- BaSi (Cmcm, #63), at 1 GPa: SevenNet-l3i5 (machine-learned potential) lowest zone-center optical phonon frequency (negative if imaginary) 61.32 cm⁻¹
- Te4WZr, two-dimensional (2D) nanosheet: DFT-PBE calculated electronic band gap 0.00 eV
- MnNb (Cmmm, #65): DFT (r2SCAN) net spin moment 1.02 μB/atom
- CuSn3Zr5 (P6_3/mcm, #193), +3% uniaxial strain along [0001], other dimensions held: DFT (r2SCAN) DOS within ~0.4 eV of EF 0.777 states/eV per atom, E_strained − E_unstrained 11.54 meV per atom, applied uniaxial stress (σ > 0 for tension) 5.726 GPa
- SrCaVO4 (I4mm): DFT-PBE net spin moment 0.12 μB/atom
- BaPtO2 (R-3m): DFT-PBE theoretical density 6.319 g/cm³, average nearest-neighbor distance 2.070 Å, a-axis lattice constant 4.450 Å, c-axis length 16.75 Å, avg. NN distance at the Ba site (6 neighbors) 2.737 Å
- AuNi2Sn (Fm-3m, #225): MACE-MPA-0 (machine-learned potential) lowest zone-center optical phonon frequency (negative if imaginary) 115.6 cm⁻¹
- O6PbSn2Sr (Fm-3m, #225): DFT-PBE VRH Poisson's ratio 0.257, longitudinal wave speed cL in a polycrystal 5.878 km s⁻¹, polycrystalline shear wave velocity 3.363 km s⁻¹, Debye temperature (elastic) 463.0 K